DFT results

PBE+D3 predicts that CdCu2MgO4 (space group #6) (Pm chemical order, 46% hetero-pairs) has a magnetization M of 0.2 μ_B/atom.